## Tl₅Ca₃ (Cmcm)
r2SCAN results
volume: 28.6 Å³ per atom

## Mn₂O₄B (P2₁/c)
r²SCAN+U results
shear modulus: 54.6 GPa
Young's modulus: 145 GPa
Poisson ratio: 0.33
density: 4.25 g/cm³
hydrostatic bulk modulus: 134 GPa
universal anisotropy index: 0.60

## ordered Ga₀.₇₅Al₀.₂₅ (Cmmm)
r2SCAN results
field gradient Vzz (Al): -0.26 ×10²¹ V/m²
field gradient's asymmetry (Al): 0.23
quadrupole coupling size (Al): 0.923 MHz
highest NQR line (Al): 0.274 MHz

## C₁₀H₁₆O₂ (P2₁)
r²SCAN+rVV10 shifted to the HSE06 gap results
onset of direct absorption at 1 per μm: 6.20 eV
calculated onset above band gap: 0.01 eV
onset of direct absorption at 10 per μm: 6.26 eV
direct absorption at 589 nm: 0.00 per μm
efficiency of an ideal solar cell 0.5 μm thick by direct absorption: 0.0 %

## MgThGe₂ (I4/mmm)
r2SCAN results
interband ε2 (3 eV): 20
interband ε2 (5 eV): 9.2

## CuY₂Ge₂ (C2/m)
r2SCAN results
shear modulus: 58.0 GPa
Young's modulus: 144 GPa
Poisson ratio: 0.24
density: 6.36 g/cm³
hydrostatic bulk modulus: 91.4 GPa
universal anisotropy index: 0.36

## Zn₄CuRhLa₂ (Amm2)
r2SCAN results
wavelength (dip in reflectance): 620 nm
reflectance (dip in reflectance): 54 %

## V4AuGaN2 (P-6m2)
r2SCAN results
colour CIELAB (L*): 81
colour CIELAB (a*): -3
colour CIELAB (b*): 7
colour CIELAB (C*): 7

## LaNi2SnGe (P4/nmm)
r2SCAN results
reflectance (450 nm): 39 %
reflectance (550 nm): 46 %
reflectance (633 nm): 48 %
reflectance (650 nm): 47 %

## MgS (magnesium monosulfide) (R3m)
r2SCAN results
electrons per atom (filled shells, S 3p): 5.5
band centre from the valence band top (filled shells, S 3p): -1.32 eV

## Na2NpN3 (C2/m)
r²SCAN shifted to the HSE06 gap results
refractive index at 589 nm (nearly perpendicular to the ab plane): 2.46
refractive index at 589 nm (at 9° from a): 3.42
refractive index at 589 nm (along b): 3.68

## Fe₁₇Ho₂C₃ (R3̄m)
r2SCAN results
field gradient Vzz (C): 0.85 ×10²¹ V/m²
field gradient's asymmetry (C): 0.40

## Mn₂S₃ (dimanganese trisulfide) (R3̄)
r2SCAN results
resistivity times mean free path along worst axis: 79.6 ×10⁻¹⁶ Ω m²

## Sc₄GaC₂Bi (P6̄m2)
r2SCAN results
formation energy: -0.71 eV per atom

## RuNb₂ (P3̄m1)
r2SCAN results
bulk modulus: 228 GPa

## pyrochlore Mn₂Hg₂SF₆
r²SCAN+U results
largest spin moment within a sphere: 4.27 μB
mean spin splitting in the top 1 eV of filled states: 0.076 eV
mean spin splitting in the bottom 1 eV of empty states: 0.002 eV
best other order less best altermagnet: 0.1 meV per magnetic atom